Simulation summary

formula & symmetry & case & method & density of states within about 0.2 eV of the Fermi energy [states/eV per atom] & spin polarization near the Fermi level [%] & largest local spin magnetic moment μ$_{spin}$ [μB] \\
\hline
Al$_{2}$FeSc & P4/mmm, No. 123 & (110) surface, t$_{film}$ = 8.3 Å & PBEsol & 1.103 & -8.44 & 1.783 \\